Simulation summary

* R-Nb2O5, ε_[010] = +1%, uniaxial: G0W0+BSE binding energy of the lowest zero-momentum exciton 1.036 eV, BSE refractive index at 589 nm 2.255; vs measured: unstrained Nb2O5 (B, C2/c): refractive index 2.64 (at 632.8 nm)
* AsNO in Cc: G0W0+BSE binding energy of the lowest zero-momentum exciton 0.903 eV, photon energy of the first optically allowed exciton resonance 4.628 eV, BSE refractive index at 589 nm 1.983